Calculated properties

1. F-doped amorphous Ga-Zn-O (one F_O, Ga:Zn = 1:5), on a threefold-coordinated O site with Ga (1.82, 1.84 Å) and Zn (1.98 Å) neighbors in the pristine host: r2SCAN meta-GGA (remark: a learned potential made the glass; not checked against measurements; one site in one model) Fermi level, counted upwards from the conduction band minimum, at which the ion takes two electrons and parts into a neutral O vacancy and a distant ion (charge +1) 0.60 eV
2. F-doped amorphous In-Ga-O (one F_O, In:Ga = 1:5), site: O, original bonds: O–Ga 1.84 Å, O–Ga 1.90 Å, O–Ga 1.98 Å: HISS (remark: a learned potential made the glass; not checked against measurements; one site in one model) Fermi level, counted upwards from the conduction band minimum, at which the ion takes two electrons and parts into a neutral O vacancy and a distant ion (charge +1) 0.22 eV
3. F-doped amorphous In-Zn-O (one F_O, In:Zn = 1:1), at an O site with original bond lengths of 1.97, 1.98 and 2.02 Å (Zn–O) and 2.21 Å (In–O): HSE06 (relaxed in HSE06) (remark: a learned potential made the glass; not checked against measurements; one site in one model) Fermi level, counted upwards from the conduction band minimum, at which the ion takes two electrons and parts into a neutral O vacancy and a distant ion (charge +1) 1.22 eV
4. F_O defect in amorphous InGaZnO4, on a threefold-coordinated O site with Ga (1.89, 1.89 Å) and In (2.20 Å) neighbors in the pristine host: HISS (remark: a learned potential made the glass; not checked against measurements; one site in one model; includes a lasting rearrangement of the glass) Fermi level, counted upwards from the conduction band minimum, at which the ion takes two electrons and parts into a neutral O vacancy and a distant ion (charge +1) 0.44 eV